Calculated properties

surface reaction NH₃(ads) → NH₂(ads) + H(ads) on Cp-covered Ru(101̄5) (1.8 Cp nm⁻²), surface cell area 1.69 nm² by harmonic transition-state theory on r²SCAN+rVV10//rev-vdW-DF2 (remark: the same calculation in rev-vdW-DF2 missed its lab check on clean surfaces' barriers; any barrier to entering the layer is left out) -> log10 of the reactive sticking coefficient at 300 °C, neglecting site blocking by the layer -0.1